Computed values

CaRh2B2 (Fddd), (010) facet, 9.2 Å thick film | rMS-RPBEl (remark: doubtful: it includes the strain energy of another functional's geometry) | surface energy per unit area 1.7 J m⁻²